Computed values

- Si(100)-2×1:H, with a single H on every dimer atom, in-plane cell area 2.36 nm²: r²SCAN+rVV10 slab highest occupied molecular orbital (HOMO) energy, E − E_vac -5.39 eV, E_LUMO of the slab relative to E_vac -3.40 eV
- amorphous HfO2 film surface with an areal OH density of 6.7/nm², inhibitor layer of CF3C2H4SH (bound by CF3C2H4SH + OH* → C3H4SF3* + H2O), inhibitor coverage 0.8 nm⁻² (molecules), 1.19 nm² cell: r²SCAN+rVV10 (remark: one patch of a glass that a learned potential made) slab highest occupied molecular orbital (HOMO) energy, E − E_vac -5.97 eV, E_LUMO of the slab relative to E_vac -1.65 eV
- Si0.5Ge0.5(100) surface with each dimer's Si bearing OH and its Ge bearing H, on alternate sides of the dimer row, inhibitor layer of (dimethylamino)trimethylsilane (bound by SiMe3(NMe2) + H* → SiC3H9* + C2H7N), inhibitor coverage 0.8 nm⁻² (molecules), 1.22 nm² cell: r²SCAN+rVV10 slab highest occupied molecular orbital (HOMO) energy, E − E_vac -4.65 eV, E_LUMO of the slab relative to E_vac -3.16 eV